{"formula": "Ir2Si", "sg": "Fm-3m", "case": "Pb substituting for Si, 1 in 8", "xc": "DFT (PBEsol)", "electronic density of states near the Fermi level (within about 0.4 eV) [states/eV per atom]": 0.848}
{"formula": "In3Se2S", "sg": "#156", "case": "neutral Se vacancy (site 1 of 4), vs. pure elements, 48 atoms/cell", "xc": "vdW-DF3-opt2", "remark": "doubtful: it includes the strain energy of another functional's geometry", "defect formation energy [eV]": 2.16}
{"formula": "ZrNbMo2Cr4C4", "sg": "I4mm", "xc": "DFT (LDA)", "remark": "doubtful: it includes the strain energy of another functional's geometry", "enthalpy of mixing ΔH_mix from the P4mm end members NbMoCr2C2 and ZrMoCr2C2 [meV per atom]": -1.219}
{"formula": "PdAu3Cu2Sn8", "sg": "#6", "xc": "PET-MAD-S 1.6 (machine-learned potential)", "bulk elastic modulus [GPa]": 80}
{"formula": "FePt3Ni4(010) surface", "sg": "#71", "case": "3.7 Å thick layer", "xc": "DFT (r2SCAN)", "magnetic moment per atom [μB/atom]": 1.05}
{"formula": "Al7P4As3", "sg": "#5", "case": "Sn dopant on a P site (site 2 of 2), 1/8 substitution", "xc": "PET-OMat-S (machine-learned potential)", "energy of substitution [eV]": 2.75}
{"formula": "1T-niobium ditelluride", "case": "two-dimensional structure, number of layers: 1", "xc": "HISS", "work function Φ [eV]": 4.81}
{"formula": "Ta2Ru5Al3", "sg": "#2", "case": "Hg dopant on an Al site (site 1 of 2), 1/9 substitution", "xc": "DFT (PBEsol)", "electronic density of states near the Fermi level (within about 0.4 eV) [states/eV per atom]": 0.427}
{"formula": "lanthanum diselenide (LaSe2)", "sg": "#71", "case": "(100) surface, 4.3 Å thick layer", "xc": "DFT (r2SCAN)", "surface formation energy [J/m²]": 0.55}
{"formula": "WMo9Ge6", "sg": "#5", "case": "vanadium dopant on a Mo site (6-fold site), 1/18 substitution", "xc": "hybrid DFT (HSE06)", "electronic density of states near the Fermi level (within about 0.4 eV) [states/eV per atom]": 0.458}
{"formula": "CsK2Li3Se3O12", "sg": "#44", "xc": "DFT (r2SCAN)", "remark": "doubtful: the cell's symmetry or starting geometry may have kept it from a lower structure", "formation energy per atom [eV/atom]": -1.51}
{"formula": "ZrNb3N4(11-20) surface", "sg": "#187", "case": "4.5 Å thick layer", "xc": "r²SCAN+D3(BJ)-ATM+SOC", "calculated energy band gap [eV]": 0.00}
{"formula": "Cs2KRhCl6", "sg": "Fm-3m", "xc": "MACE-MPA-0 (machine-learned potential)", "remark": "without LO-TO splitting", "highest phonon wavenumber at q = 0 (without LO–TO splitting) [cm^-1]": 295}
{"formula": "Al7P3As4", "sg": "#160", "xc": "hybrid DFT (HSE06)", "calculated largest energy gap near the Fermi level [eV]": 2.040, "calculated E_LUMO − E_HOMO [eV]": 2.040}
{"formula": "ZrNi2Si6", "sg": "Immm", "xc": "DFT (PBEsol)", "reflectance at 589 nm [%]": 55.03, "real part of the complex refractive index at 589 nm": 3.619, "Im(ñ) at 589 nm": 3.295, "real part of the complex refractive index at 193 nm": 1.462, "Im(ñ) at 193 nm": 2.801}
{"formula": "Zr6Pb2O", "sg": "P4/mnc", "case": "neutral Pb vacancy, 36-atom cell, from the pure elements", "xc": "BEEF-vdW", "remark": "doubtful: it includes the strain energy of another functional's geometry", "defect formation energy [eV]": 2.92}
{"formula": "W4C3", "sg": "I4/mmm", "case": "N substituting for C (site 2 of 2), 1 in 15", "xc": "r²SCAN+SOC", "energy of substitution [eV]": -0.30}
{"formula": "Ti6Rh7Al16", "sg": "#225", "case": "neutral Ti vacancy, vs. pure elements, 29 atoms/cell", "xc": "DFT (LDA)", "remark": "doubtful: it includes the strain energy of another functional's geometry", "defect formation energy [eV]": 2.64}
{"formula": "NbFeIr2", "sg": "P4/mmm", "case": "Ta substituting for Nb, 1 in 8", "xc": "DFT (r2SCAN)", "electronic density of states near the Fermi level (within about 0.4 eV) [states/eV per atom]": 0.671, "near-E_F spin polarization [%]": -7.99, "total magnetization of the cell [μB]": 15.53, "maximum local spin moment [μB]": 2.428}
{"formula": "Pt4SSe4Te3", "sg": "Pm", "case": "neutral Pt vacancy (site 4 of 4), 24-atom cell", "xc": "r²SCAN+rVV10", "electronic density of states near the Fermi level (within about 0.4 eV) [states/eV per atom]": 0.330}
{"formula": "chalcopyrite silver aluminum disulfide", "sg": "#122", "xc": "optB86b-vdW", "formation energy per atom [eV/atom]": -0.87}
{"formula": "Sc2Cu2Sn(110) surface", "sg": "#65", "case": "15.8 Å thick layer", "xc": "DFT (PBEsol)", "work function Φ [eV]": 3.38}
{"formula": "HfTiZnGa", "sg": "#119", "xc": "DFT (r2SCAN)", "a [Å]": 4.143, "cell length c [Å]": 7.737, "mass per unit volume [g/cm3]": 9.040, "average nearest-neighbor distance [Å]": 2.834, "shortest interatomic distance d_min [Å]": 2.834}
{"formula": "La3RuSn(010) surface", "sg": "#11", "case": "10.9 Å thick layer", "xc": "DFT (PBEsol)", "electronic density of states near the Fermi level (within about 0.2 eV) [states/eV per atom]": 0.850}